Computed values

We ran WC on Ta2NbCN2 (P-6m2) and found that its volume is 10.9 Å³ per atom.